Calculated properties

Calculations on ordered YTe0.75Se0.25 (#65) with r2SCAN+rVV10 yield a first-neighbor distance r(Y–Se) of 2.82 angstrom and a first-neighbor distance r(Y–Te) of 3.03 angstrom.
Calculations on C12H10B2N2O2 (#14) with r2SCAN+rVV10 yield a first-neighbor distance r(H–N) of 1.01 angstrom, a first-neighbor distance r(C–H) of 1.08 angstrom, a first-neighbor distance r(C–O) of 1.37 angstrom, a first-neighbor distance r(C–N) of 1.39 angstrom and a first-neighbor distance r(B–O) of 1.42 angstrom.
Calculations on LaCeMo2O8 (#82) with r2SCAN+U yield a first-neighbor distance r(Mo–O) of 1.85 angstrom, a first-neighbor distance r(Ce–O) of 2.45 angstrom and a first-neighbor distance r(La–O) of 2.47 angstrom.
With r2SCAN, we obtain for Fe4RhPd (#216) a nearest-neighbour spacing d(Fe–Fe) of 2.38 angstrom, a first-neighbor distance r(Fe–Pd) of 2.80 angstrom and a first-neighbor distance r(Fe–Rh) of 2.80 angstrom.
Calculations on K3O(NO2) (#108) with r2SCAN yield a first-neighbor distance r(N–O) of 1.27 angstrom and a first-neighbor distance r(K–O) of 2.55 angstrom.
With r2SCAN, we obtain for Mn2Co2IrPdAl2 (#115) a first-neighbor distance r(Co–Al) of 2.55 angstrom, a first-neighbor distance r(Mn–Co) of 2.55 angstrom, a first-neighbor distance r(Mn–Ir) of 2.55 angstrom and a first-neighbor distance r(Pd–Al) of 2.57 angstrom.
Calculations on Fr2KV3F12 (R-3) with r2SCAN+U yield a first-neighbor distance r(V–F) of 1.88 angstrom, a first-neighbor distance r(K–F) of 2.64 angstrom and a first-neighbor distance r(Fr–F) of 3.05 angstrom.
Calculations on C6H6NBr (#11) with r2SCAN+rVV10 yield a first-neighbor distance r(C–H) of 1.08 angstrom, a first-neighbor distance r(C–N) of 1.31 angstrom, a nearest-neighbour spacing d(C–C) of 1.39 angstrom and a first-neighbor distance r(C–Br) of 1.93 angstrom.
With r2SCAN, we obtain for Mg2Au8Zn (#71) a first-neighbor distance r(Au–Zn) of 2.53 angstrom, a first-neighbor distance r(Mg–Au) of 2.78 angstrom and a nearest-neighbour spacing d(Au–Au) of 2.82 angstrom.
With r2SCAN+rVV10, we obtain for K2AcPuS4 (#10) a first-neighbor distance r(Pu–S) of 2.84 angstrom, a first-neighbor distance r(Ac–S) of 2.97 angstrom and a first-neighbor distance r(K–S) of 3.18 angstrom.
With r2SCAN, we obtain for Cs2NaTbF6 elpasolite a first-neighbor distance r(Tb–F) of 2.19 angstrom, a first-neighbor distance r(Na–F) of 2.33 angstrom and a first-neighbor distance r(Cs–F) of 3.20 angstrom.
With r2SCAN, we obtain for ordered ScSn0.5Ge0.5 (#11) a first-neighbor distance r(Sc–Ge) of 2.79 angstrom and a first-neighbor distance r(Sn–Ge) of 2.81 angstrom.
With r2SCAN+U, we obtain for MnIn2SbO8 (#65) a first-neighbor distance r(Mn–O) of 1.85 angstrom, a first-neighbor distance r(Sb–O) of 1.94 angstrom and a first-neighbor distance r(In–O) of 2.10 angstrom.
Calculations on PaTiI6 (#162) with r2SCAN+U+rVV10 yield a first-neighbor distance r(Ti–I) of 2.93 angstrom and a first-neighbor distance r(Pa–I) of 3.03 angstrom.
With r2SCAN+rVV10, we obtain for Y7CoI12 (R-3) a first-neighbor distance r(Y–Co) of 2.60 angstrom and a first-neighbor distance r(Y–I) of 3.03 angstrom.
Calculations on BaSr2CaNi (#123) with r2SCAN yield a first-neighbor distance r(Ca–Ni) of 2.92 angstrom, a first-neighbor distance r(Sr–Ni) of 3.02 angstrom and a first-neighbor distance r(Ba–Sr) of 4.20 angstrom.
With r2SCAN+rVV10, we obtain for RaPb2(CO3)2F2 (#166) a first-neighbor distance r(C–O) of 1.29 angstrom, a first-neighbor distance r(Pb–F) of 2.23 angstrom and a first-neighbor distance r(Ra–O) of 2.90 angstrom.
With r2SCAN, we obtain for Ba2Au4In3Bi (#115) a first-neighbor distance r(Au–In) of 2.71 angstrom, a first-neighbor distance r(Au–Bi) of 2.93 angstrom and a first-neighbor distance r(Ba–Au) of 3.63 angstrom.
Calculations on ZrMnSb (#62) with r2SCAN yield a first-neighbor distance r(Mn–Sb) of 2.68 angstrom and a first-neighbor distance r(Zr–Sb) of 2.93 angstrom.
Calculations on Tl2AgSbSe4 (C2) with r2SCAN+rVV10 yield a first-neighbor distance r(Sb–Se) of 2.50 angstrom, a first-neighbor distance r(Ag–Se) of 2.56 angstrom and a first-neighbor distance r(Tl–Se) of 3.17 angstrom.
With r2SCAN, we obtain for HfMo2 (#194) a nearest-neighbour spacing d(Mo–Mo) of 2.63 angstrom and a first-neighbor distance r(Hf–Mo) of 3.09 angstrom.
Calculations on Ca3Tb2PuN6 (C2/m) with r2SCAN yield a first-neighbor distance r(Pu–N) of 2.18 angstrom, a first-neighbor distance r(Tb–N) of 2.43 angstrom and a first-neighbor distance r(Ca–N) of 2.48 angstrom.
Calculations on ZnNiPdF6 (#163) with r2SCAN+U yield a first-neighbor distance r(Ni–F) of 2.00 angstrom, a first-neighbor distance r(Zn–F) of 2.03 angstrom and a first-neighbor distance r(Pd–F) of 2.19 angstrom.
With r2SCAN+U, we obtain for MnSc2SnO6 (#146) a first-neighbor distance r(Sn–O) of 2.04 angstrom, a first-neighbor distance r(Sc–O) of 2.05 angstrom and a first-neighbor distance r(Mn–O) of 2.11 angstrom.
Calculations on PdZnInGa (#8) with r2SCAN yield a first-neighbor distance r(Pd–Zn) of 2.63 angstrom, a first-neighbor distance r(Pd–Ga) of 2.66 angstrom and a first-neighbor distance r(Zn–In) of 2.67 angstrom.
With r2SCAN, we obtain for SrMg6Zn3 (P21/m) a first-neighbor distance r(Mg–Zn) of 2.69 angstrom, a nearest-neighbour spacing d(Zn–Zn) of 2.70 angstrom and a first-neighbor distance r(Sr–Zn) of 3.21 angstrom.
With r2SCAN, we obtain for PbBeGeO4 (Cm) a first-neighbor distance r(Be–O) of 1.62 angstrom, a first-neighbor distance r(Ge–O) of 1.74 angstrom and a first-neighbor distance r(Pb–O) of 2.30 angstrom.
Calculations on Ca3ZrRh4 (#123) with r2SCAN yield a first-neighbor distance r(Zr–Rh) of 2.78 angstrom and a first-neighbor distance r(Ca–Rh) of 2.90 angstrom.
Calculations on C19H12N2O2S (#2) with r2SCAN+rVV10 yield a first-neighbor distance r(C–H) of 1.08 angstrom, a first-neighbor distance r(O–N) of 1.23 angstrom, a first-neighbor distance r(C–N) of 1.29 angstrom, a nearest-neighbour spacing d(C–C) of 1.38 angstrom and a first-neighbor distance r(N–S) of 1.66 angstrom.
With r2SCAN, we obtain for PbGa2O5 (#63) a first-neighbor distance r(Ga–O) of 1.90 angstrom and a first-neighbor distance r(Pb–O) of 2.08 angstrom.
With r2SCAN, we obtain for V5Cr6Al (#71) a first-neighbor distance r(V–Cr) of 2.52 angstrom and a first-neighbor distance r(Cr–Al) of 2.63 angstrom.
With r2SCAN+rVV10, we obtain for Tl2BeSiTe4 (I-42m) a first-neighbor distance r(Be–Te) of 2.50 angstrom, a first-neighbor distance r(Si–Te) of 2.53 angstrom and a nearest-neighbour spacing d(Tl–Tl) of 3.28 angstrom.